AgRhCl6 (#12) | DFT-HSE06 | calculated band gap 0.19 eV
ZrAgAl (#62) | DFT-r2SCAN | calculated band gap 0.00 eV
GaAsO3 (#8) | DFT-HSE06 | calculated band gap 4.38 eV
RbAm(NH2)3 (#15) | DFT-HSE06 | calculated band gap 0.00 eV
Ba3Sn2S7 (P21/c) | DFT-HSE06 | calculated band gap 3.33 eV
PtAg5Au4 (#123) | DFT-r2SCAN | calculated band gap 0.00 eV
PbIn2ThTe4 (P2/m) | DFT-HSE06 | calculated band gap 0.63 eV
Ra3Ti2S7 (#139) | DFT-HSE06 | calculated band gap 0.64 eV